Simulation summary

crystal & symmetry & theory & result \\
\hline
cubic CrGaRuV & F-43m & r²SCAN & elastic constant (C11) 278 GPa; elastic constant (C12) 144 GPa; elastic constant (C44) 131 GPa \\
monoclinic germanium(IV) sulfate (Ge(SO4)2) & C2/c & r2SCAN+rVV10 & elastic constant (C46) -2.9 GPa \\
triclinic Ba3Fe3N5 & P-1 & r²SCAN & elastic constant (C44) 48.2 GPa; elastic constant (C55) 33.0 GPa; elastic constant (C66) 27.5 GPa; elastic constant (C14) -5.3 GPa; elastic constant (C15) 4.5 GPa; elastic constant (C16) 9.0 GPa \\
rhombohedral Ga3MnNi4 & R-3m & r²SCAN & elastic constant (C11) 281 GPa; elastic constant (C12) 127 GPa; elastic constant (C13) 101 GPa; elastic constant (C33) 311 GPa; elastic constant (C44) 45.8 GPa; elastic constant (C14) -40.6 GPa \\
Hf4RhPd & Cmmm & r²SCAN & elastic constant (C44) 72.3 GPa; elastic constant (C55) 69.1 GPa; elastic constant (C66) 73.8 GPa \\
monoclinic Al3Ga4Mo2 & C2/m & r²SCAN & elastic constant (C44) 61.3 GPa; elastic constant (C55) 67.1 GPa; elastic constant (C66) 85.4 GPa; elastic constant (C15) -5.6 GPa; elastic constant (C25) 4.5 GPa; elastic constant (C35) 11.2 GPa \\
monoclinic Ca2MoNbO6 & P21/c & r2SCAN+U & elastic constant (C46) 6.5 GPa \\
BiMg2InO6 & R3 & r²SCAN & elastic constant (C15) 0.6 GPa \\
rhombohedral Bi2FeO6Zn & R3 & r2SCAN+U & elastic constant (C15) 1.2 GPa \\
orthorhombic Al4Cu2Rh & Cmmm & r²SCAN & elastic constant (C11) 229 GPa; elastic constant (C12) 96.6 GPa; elastic constant (C13) 96.7 GPa; elastic constant (C22) 289 GPa; elastic constant (C23) 70.2 GPa; elastic constant (C33) 234 GPa \\
monoclinic La2Mg3Pd2 & C2/m & r²SCAN & elastic constant (C44) 42.4 GPa; elastic constant (C55) 25.7 GPa; elastic constant (C66) 22.9 GPa; elastic constant (C15) 2.9 GPa; elastic constant (C25) -3.1 GPa; elastic constant (C35) 2.2 GPa \\
orthorhombic BiBrMnSe2 & Pnma & r2SCAN+rVV10 & elastic constant (C11) 65.9 GPa; elastic constant (C12) 30.0 GPa; elastic constant (C13) 25.6 GPa; elastic constant (C22) 82.7 GPa; elastic constant (C23) 28.0 GPa; elastic constant (C33) 57.2 GPa \\
La4MgAg3 & Pmmm & r²SCAN & elastic constant (C44) 9.0 GPa; elastic constant (C55) 23.2 GPa; elastic constant (C66) 27.3 GPa \\
tetragonal CoFePt2 & P4/mmm & r²SCAN & elastic constant (C11) 290 GPa; elastic constant (C12) 207 GPa; elastic constant (C13) 170 GPa; elastic constant (C33) 331 GPa; elastic constant (C44) 117 GPa; elastic constant (C66) 180 GPa \\
triclinic In3La2Ru2 & P-1 & r²SCAN & elastic constant (C11) 128 GPa; elastic constant (C12) 66.5 GPa; elastic constant (C13) 73.3 GPa; elastic constant (C22) 139 GPa; elastic constant (C23) 47.8 GPa; elastic constant (C33) 106 GPa \\
orthorhombic Ag2BaGaSe4 & I222 & r2SCAN+rVV10 & elastic constant (C44) 17.8 GPa; elastic constant (C55) 15.2 GPa; elastic constant (C66) 25.6 GPa \\